DFT results

At the r²SCAN level, the zinc selenide (11-20) surface in R3m (thickness t = 6.0 Å) shows an ionization potential of 6.06 eV. As measured, ZnSe (F-43m) has an ionisation energy of 6.76 eV.

At the LDA level, the AlAs3In2 (010) surface in Imm2 (thickness t = 18.9 Å) shows an ionization potential of 5.12 eV.

At the SCAN+rVV10 level, the AtCoO6Ra (11-20) surface in P312 (thickness t = 5.2 Å) shows an ionization potential of 5.79 eV.

According to GGA-PBEsol, the AsCdNa (110) surface in F-43m (thickness t = 9.2 Å) has an ionization potential of 3.57 eV.

According to r²SCAN, the (11-20) surface of CdAlAsSe in R3m (8.2 Å film) has an ionization potential of 5.86 eV.

According to GGA-PBEsol, the (10-11) surface of BaMg2P2O8 in P-3 (12.0 Å film) has an ionization potential of 6.32 eV.

According to HSE06+D3, a sheet of AlClS in P3m1 (number of layers: 3) (remark: doubtful) has an ionization potential of 8.78 eV.

According to r2SCAN+D3(BJ)-ATM, a sheet of AgP2ScSe6 in P-31c (number of layers: 4) has an ionization potential of 5.88 eV.

At the HSE level, the AlIn4P2Sb3 (100) surface in C2 (thickness t = 19.5 Å) shows an ionization potential of 4.53 eV.

According to HSE, the F6OSn4 (010) surface in P212121 (thickness t = 10.7 Å) has an ionization potential of 6.25 eV.

At the HISS+SOC level, the OSr2Te (110) surface in Cmcm (thickness t = 16.2 Å) shows an ionization potential of 4.83 eV.

According to r²SCAN, a sheet of Hf2PtSe4Te2 (remark: doubtful) has an ionization potential of 5.02 eV.